Simulation summary

[r2SCAN+rVV10] CoNiSi4 in C2/m, (100) surface, 18.5 Å film: work function φ = 5.12 eV
[DFT-PBE] anti-NiAs-type NbN, neutral vacant N site (Va(N)), in the nitrogen-rich limit, using a cell of 36 atoms: defect formation energy = 2.64 eV
[DFT-PBE] HfTaNbC3 in P3m1, neutral Nb vacancy, 24-atom cell: avg. 1NN radial relaxation around the defect (+ outward, − inward) = 0.053 Å, maximum host-atom displacement Δr_max = 0.071 Å
[PBE+D3(BJ)] β-MoTe2, neutral vacant Mo site (Va(Mo)) (site 1 of 2), supercell of 24 atoms: electronic density of states near the Fermi level (within about 0.4 eV) = 0.470 states/eV per atom
[DFT-PBEsol] ilmenite-type MnNiO3 in R-3, neutral vacant O site (Va(O)), supercell of 40 atoms: net spin magnetisation per cell = 9.998 μ_B, highest spin magnetic moment among all atomic sites = 3.050 μ_B
[RPBE] ZrCo6Si4Ge2 in P3m1 (remark: doubtful: it includes the strain energy of another functional's geometry): energy relative to the composition-weighted average of ZrCo6Ge6 and ZrCo6Si6 in their P6/mmm forms = -3.239 meV atom⁻¹
[PET-MAD-S 1.6 (machine-learned potential)] Al: speed of sound (longitudinal, polycrystalline) = 6.670 km/s, isotropic aggregate VS = 3.334 km/s, Debye temperature from elastic constants = 442.5 K [lab value: longitudinal speed of sound 6300 m/s (293 K), transverse speed of sound 3109 m/s (polycrystal), Debye temperature 398 K (fcc)]
[DFT-PBE] Ni2InSb in Pmn2_1: ΔHf = -0.05 eV/atom
[DFT-PBE] Ti3C2F in P-4m2, N-for-C substitution (N(C)), 1/8 substitution: electronic density of states near the Fermi level (within about 0.4 eV) = 0.701 states/eV per atom
[DFT-PBEsol] ordered In0.25Ga0.5Al0.25Sb in Pmm2, neutral vacant Sb site (Va(Sb)) (next to 2 Al and 2 Ga), supercell of 32 atoms: calculated E_gap (HOMO-LUMO) = 0.000 eV
[r2SCAN+D3(BJ)] beta-H2CdO2, nanosheet, 2 monolayers (remark: doubtful): hole conductivity effective mass (directional harmonic mean) = 1.143 m_0
[DFT-PBEsol] Ge3N2O3 in Cmcm: calculated Eg = 1.80 eV
[HSE06@PBE] α-PbF2 (010) surface in Pnma, 9.6 Å thick film: ionization potential = 7.14 eV
[rev-vdW-DF2] HfTaTe4 in P2/m, nanosheet, 2 monolayers: work function φ = 4.70 eV
[DFT (LDA)] ScGeSbTe4 in R3m, neutral Sc antisite on the Sb site (Sc(Sb)), 28-atom cell, chemical potentials of the pure elements (remark: doubtful: it includes the strain energy of another functional's geometry): defect formation energy = -2.60 eV
[DFT-r2SCAN] ordered Sc0.5Ga0.5N in C2/m (remark: doubtful: it includes the strain energy of another functional's geometry): ΔHf = -1.14 eV/atom
[DFT (LDA)] RhPt in P4/mmm, (101) surface, 15.8 Å film: electronic density of states near the Fermi level (within about 0.2 eV) = 1.906 states/eV per atom
[DFT-PBE] CsCl-type CsAu (110) surface, 6.2 Å thick film: mean nearest-neighbor separation = 3.646 Å, film thickness t from the outermost nuclear positions = 3.099 Å, minimum atomic pair distance r_min = 3.646 Å
[DFT-PBEsol] O3-NaRhO2 (11-20) surface, 6.2 Å thick film: surface energy γ = 1.89 J/m2
[DFT-PBE] tetragonal SiS2 in I-42d, (110) surface, 6.0 Å film: ionization potential = 6.75 eV
[DFT-r2SCAN] HfO2 in P-3m1, nanosheet, 1L nanosheet (remark: doubtful: it includes the strain energy of another functional's geometry): ΔHf = -3.50 eV/atom
[DFT-PBE] ScTaO4 in C2/c, (010) surface, 5.4 Å film: surface energy γ = 0.96 J/m2
[PET-OMAD-S (machine-learned potential)] BaLu2Zr in P-6m2, (11-20) surface, 6.9 Å film: surface energy γ = 0.66 J/m2
[PBE+D3] Al7P3Sb2As2 in P1 (remark: doubtful: it includes the strain energy of another functional's geometry): energy relative to the composition-weighted average of Al7P3As4 and Al7P3Sb4 in their C2 forms = 8.883 meV atom⁻¹